According to PBEsol on HSE06 geometries, As on Ge's site next to F on O's site in rutile GeO2 (space group P42/mnm) (charge +1, spin 1/2, about Cs symmetry, nucleus: Ge with 6 O at 1.84 to 1.93 Å, 2.84 Å from the atom with the most spin) (remark: this charge is never the stable one; the isotropic part lacks core polarization) has an isotropic component of the germanium-73 hyperfine tensor of -22.8 MHz and a ⁷³Ge axial hyperfine parameter b (defined by A∥ = a + 2b) of -0.14 MHz.
At the HSE06 level, a vacancy of Ge next to interstitial H in diamond-cubic Ge (space group Fd-3m) (at the measured lattice, charge 0, spin 1/2, about Cs symmetry, nucleus: Ge with 3 Ge at 2.46 to 2.55 Å and 1 H at 2.72 Å, 3.57 Å from the atom with the most spin, mean of 2 alike) (remark: probably depends on the cell's size; sensitive to the k-mesh; the isotropic part lacks core polarization) shows an isotropic component of the germanium-73 hyperfine tensor of -33.0 MHz and a ⁷³Ge axial hyperfine parameter b (defined by A∥ = a + 2b) of -1.98 MHz.